Calculated properties

Q: What does DFT-PBE give for V₂TiWO₈ (P2/m) (-1.5% uniaxial strain along [001])?
A: The magnetization M is 0.28 μB/atom.

Q: What does DFT-PBE give for Ni2TlSb (Cmc21)?
A: The magnetization M is 0.00 μB/atom.

Q: What does DFT-PBE give for CeAsO (P4/nmm)?
A: The magnetization M is 0.21 μB/atom.

Q: What does DFT-PBE give for Co₃Fe (Pmm2)?
A: The magnetization M is 1.82 μB/atom.

Task: estimate the DFT-PBEsol result for Ni₃Ag₂SbO₈ (R3̄m).
Answer: magnetization M 0.21 μB/atom

Task: estimate the DFT (LDA) result for CoZnO2 (P3m1) (-1% biaxial strain in the (0001) plane) (remark: not the ground state).
Answer: magnetization M 0.64 μB/atom

Task: estimate the DFT-PBE result for Pb2MnS3 (C2/m).
Answer: magnetization M 0.00 μB/atom

Q: What does DFT-PBEsol give for NaMgNdHg (F-43m) (-1% uniaxial strain along [001]) (remark: not the ground state)?
A: The magnetization M is 1.03 μB/atom.

Task: estimate the LDA+U result for an ultrathin sheet of NiClI (-1% biaxial strain in its plane).
Answer: magnetization M 0.67 μB/atom

Q: What does DFT-PBE give for IrPtCoRu (P4mm)?
A: The magnetization M is 0.39 μB/atom.

Task: estimate the HSE03 result for CuZnO2 (P-4m2).
Answer: magnetization M 0.25 μB/atom

Task: estimate the DFT-PBE result for CoFeO₂ (P3m1).
Answer: magnetization M 1.73 μB/atom

Task: estimate the DFT-PBEsol result for PtNiF₆ (R3̄).
Answer: magnetization M 0.25 μB/atom
As measured, PtNiF6 (R-3) has a saturation moment per atom of 0.136 μB (LiSbF6 type, 4.2 K, magnetization vs 1/H).

Q: What does DFT-PBEsol give for Ni (+2.4% biaxial strain in the (111) plane)?
A: The magnetization M is 0.64 μB/atom.
In experiments on unstrained Ni (Fm-3m), the saturation moment per atom is 0.6 μB (bulk value).

Q: What does DFT-PBEsol give for CrLiS₂ (C2/m) (+1% uniaxial strain along [001], other dimensions held)?
A: The magnetization M is 0.00 μB/atom.

Q: What does DFT-PBEsol give for Cu₂PtCo (Pmmm)?
A: The magnetization M is 0.50 μB/atom.